compound  space group  case  functional  remark  result
Ta2N  P-31m, no. 162  Sn_i  optB86b-vdW on r²SCAN geometries  not checked against measurements  heat of solution of Sn from bulk tin 8.84 eV
TiSi  Pnma  F trapped at a vacancy of Si, F next to 3 Ti, including the vacancy's formation, F taken from HF with release of H2, removed Si referred to the pure element  PBEsol on rescaled r²SCAN geometries  not checked against measurements  solution energy without ZPE correction 1.96 eV; heat of solution with the ZPE correction calculated in r2SCAN 1.90 eV
V2N  P-31m, no. 162  Cu_V  PBEsol on r²SCAN geometries  not checked against measurements  dissolution energy of Cu with elemental bulk Cu and V as reference states 2.81 eV
Cu  Fm-3m, no. 225  Ru_Cu  PBEsol on r²SCAN geometries  not checked against measurements  heat of solution of Ru from bulk ruthenium 1.09 eV
RhAl  Pm-3m, no. 221  Cl bound to the Al vacancy, Cl coordinated by 8 Rh and 6 Al, vacancy formation energy included, Cl referenced to Cl2 gas and removed Al to elemental Al  PBEsol on rescaled r²SCAN geometries  not checked against measurements  solution energy without ZPE correction 4.30 eV; heat of solution with the ZPE correction calculated in r2SCAN 4.32 eV
Ru2Al3  I4/mmm, no. 139  O bound to the Al vacancy, the lowest of the inequivalent Al sites, O next to 4 Al and 1 Ru, one Ru atom moved from its own site to a site of Al, including the vacancy's formation, O taken from O2 gas, removed Al referred to the pure element  r²SCAN+rVV10 on rescaled r²SCAN geometries  not checked against measurements  solution energy without ZPE correction 0.86 eV; heat of solution with the ZPE correction calculated in r2SCAN 0.89 eV
H-containing amorphous SiBCN (8 at.% H, simulated as Si28B24N54C8H10)  -  one Ne atom, most stable location in one simulation box, center-to-nearest-atom distance in undisturbed glass: 3.16 Å, shortest contact: Ne···H 3.17 Å  r²SCAN+rVV10  not checked against measurements; the glass is a bond-switching model  ΔE_sol (free gas → dissolved state, negative if exothermic) -0.19 eV; ZPE term in the dissolution energy 0.01 eV
Al3Sc  Pm-3m, no. 221  Hf_Al  optB86b-vdW on r²SCAN geometries  not checked against measurements  dissolution energy of Hf with elemental bulk Hf and Al as reference states 1.17 eV
interstitial Al in amorphous ZnSnO3  -  charge q = +3, EF − E_VBM = Eg/2, mean of the per-cell minimum-energy sites  DD-PBE0 on r²SCAN geometries  not checked against measurements; a learned potential made the glass  solution energy (atomic Al reference) -10.71 eV
porous OSG (SiCOH) with CH3/Si = 2/3 (Si27C18O45H54 cell)  -  one HCl molecule, most stable location in one simulation box, center-to-nearest-atom distance in undisturbed glass: 2.74 Å, shortest contact: H···O 1.79 Å  r²SCAN on r²SCAN+rVV10 geometries  not checked against measurements; the glass is a bond-switching model  ΔE_sol (free gas → dissolved state, negative if exothermic) -0.27 eV
V  Im-3m, no. 229  O–vacancy complex, vacancy creation plus O insertion from an O2 gas reservoir, O–V coordination number 5  r²SCAN+rVV10 on rescaled r²SCAN geometries  not checked against measurements; run without spin, though r2SCAN would give the crystal moments  solution energy without ZPE correction -2.61 eV; heat of solution with the ZPE correction calculated in r2SCAN -2.57 eV
TiAl3  I4/mmm, no. 139  Zr_Ti  optB86b-vdW on r²SCAN geometries  not checked against measurements  dissolution energy of Zr with elemental bulk Zr and Ti as reference states -0.12 eV
Si4O5N2 glass  -  one Ar atom, most stable location in one simulation box, center-to-nearest-atom distance in undisturbed glass: 2.66 Å, shortest contact: Ar···O 2.81 Å  r²SCAN+rVV10  not checked against measurements; a learned potential made the glass  ΔE_sol (free gas → dissolved state, negative if exothermic) -0.03 eV; ZPE term in the dissolution energy 0.02 eV
glassy SiO_x at x = 1.5 (Si44O66 structural model)  -  one H2 molecule, most stable location in one simulation box, center-to-nearest-atom distance in undisturbed glass: 2.98 Å, shortest contact: H···O 2.61 Å  r²SCAN+rVV10  not checked against measurements; the glass is a bond-switching model  ΔE_sol (free gas → dissolved state, negative if exothermic) -0.14 eV; ZPE term in the dissolution energy 0.05 eV
ZrO2 glass  -  one Kr atom, most stable location in one simulation box, center-to-nearest-atom distance in undisturbed glass: 2.2 Å, shortest contact: Kr···O 2.64 Å  r²SCAN+rVV10  not checked against measurements; a learned potential made the glass  ΔE_sol (free gas → dissolved state, negative if exothermic) 1.77 eV; ZPE term in the dissolution energy 0.03 eV
non-crystalline sp² BN  -  one Ar atom, most stable location in one simulation box, center-to-nearest-atom distance in undisturbed glass: 3.05 Å, shortest contact: Ar···B 3.09 Å  PBE0-D3(BJ) on r²SCAN+rVV10 geometries  not checked against measurements; the glass is a bond-switching model  ΔE_sol (free gas → dissolved state, negative if exothermic) -0.19 eV
Mo2N  I4_1/amd, no. 141  Ru_N, chemical potentials bounded by the elemental phases or spontaneous vacancy formation, competing compounds not considered  r2SCAN  not checked against measurements; the host's order may not be its lowest; the perfect host can distort, which makes this less sure  heat of solution of bulk ruthenium at the Mo-rich limit 5.86 eV; heat of solution of bulk ruthenium at the N-rich limit 5.90 eV
HfSiO4 glass  -  one H2O molecule, most stable location in one simulation box, center-to-nearest-atom distance in undisturbed glass: 2.5 Å, shortest contact: H···O 1.63 Å  rev-vdW-DF2 on r²SCAN+rVV10 geometries  not checked against measurements; a learned potential made the glass; for the intact gas, which may also react with the glass  ΔE_sol (free gas → dissolved state, negative if exothermic) -1.05 eV
TaSi2  P6_222, no. 180  Cu_i  r2SCAN  not checked against measurements  heat of solution of Cu from bulk copper 2.54 eV
TiSi2  Fddd  N trapped at a vacancy of Si, N next to 1 Si and 3 Ti, including the vacancy's formation, N taken from NH3 with release of H2, removed Si referred to the pure element  RPBE on rescaled r²SCAN geometries  not checked against measurements  solution energy without ZPE correction 3.11 eV; heat of solution with the ZPE correction calculated in r2SCAN 2.69 eV
H-free amorphous silicon oxycarbide (9% C) with one extra Zn atom  -  charge q = +1, EF − E_VBM = Eg/2, mean of the per-cell minimum-energy sites  DD-PBE0 on r²SCAN geometries  not checked against measurements; the glass is a bond-switching model  solution energy (atomic Zn reference) 0.54 eV
H-free amorphous silicon oxycarbide (9% C) with one extra Ca atom  -  charge state 0, ground-state site in each structural model, averaged over models  r²SCAN+rVV10 on r²SCAN geometries  not checked against measurements; the glass is a bond-switching model  heat of solution relative to bulk Ca -1.81 eV; solution energy (atomic Ca reference) -4.04 eV
WSi2  I4/mmm, no. 139  Mo_i  RPBE on r²SCAN geometries  not checked against measurements; may not be converged with the cell's size  heat of solution of Mo from bulk molybdenum 7.64 eV
extra Zn atom in amorphous SiOₓ with x = 1.5  -  charge q = +2, EF − E_VBM = Eg/2, mean of the per-cell minimum-energy sites  r2SCAN  not checked against measurements; the glass is a bond-switching model  heat of solution relative to bulk Zn 3.79 eV; solution energy (atomic Zn reference) 2.32 eV
hydrogenated amorphous carbon (a-C:H) with 36% H (modelled as C96H54)  -  one CO2 molecule, at one cell's lowest site, centred 2.25 Å from the nearest atom of the undisturbed glass, closest contact O to H 2.31 Å  PBE0-D3(BJ) on r²SCAN+rVV10 geometries  not checked against measurements; the glass is a bond-switching model; for the intact gas, which may also react with the glass  ΔE_sol (free gas → dissolved state, negative if exothermic) -0.17 eV
TiO2 glass  -  one H2 molecule, most stable location in one simulation box, center-to-nearest-atom distance in undisturbed glass: 2.57 Å, shortest contact: H···O 2.33 Å  PBE0-D3(BJ) on r²SCAN+rVV10 geometries  not checked against measurements; a learned potential made the glass  ΔE_sol (free gas → dissolved state, negative if exothermic) -0.06 eV
an extra In atom in borosilicate glass with four B to 15 Si  -  charge +1, Fermi level at mid-gap, mean over cells' lowest sites  HSE06 on r²SCAN geometries  not checked against measurements; the glass is a bond-switching model  solution energy (atomic In reference) -1.98 eV
single Mg impurity atom in a bond-switched amorphous SiO2 network at ordinary density  -  charge q = +2, EF − E_VBM = Eg/2, mean of the per-cell minimum-energy sites  r²SCAN+rVV10 on r²SCAN geometries  not checked against measurements; the glass is a bond-switching model  heat of solution relative to bulk Mg -0.24 eV; solution energy (atomic Mg reference) -2.05 eV
densified a-SiO2  -  one He atom, most stable location in one simulation box, center-to-nearest-atom distance in undisturbed glass: 2.64 Å, shortest contact: He···O 2.68 Å  rev-vdW-DF2 on r²SCAN+rVV10 geometries  not checked against measurements; the glass is a bond-switching model  ΔE_sol (free gas → dissolved state, negative if exothermic) 0.02 eV
interstitial Sc in amorphous Al2O3  -  charge state 0, ground-state site in each structural model, averaged over models  r²SCAN+rVV10 on r²SCAN geometries  not checked against measurements; a learned potential made the glass; charge or spin leaves the guest in some cells; the glass settled further in some cells  heat of solution relative to bulk Sc 0.61 eV; solution energy (atomic Sc reference) -3.59 eV
interstitial Mg in amorphous Al2SiO5  -  charge state 0, ground-state site in each structural model, averaged over models  PBEsol on r²SCAN geometries  not checked against measurements; a learned potential made the glass  heat of solution relative to bulk Mg -0.19 eV; solution energy (atomic Mg reference) -1.90 eV
Si3N4 glass  -  one He atom, most stable location in one simulation box, center-to-nearest-atom distance in undisturbed glass: 2.38 Å, shortest contact: He···N 2.43 Å  r²SCAN on r²SCAN+rVV10 geometries  not checked against measurements; a learned potential made the glass  ΔE_sol (free gas → dissolved state, negative if exothermic) 0.35 eV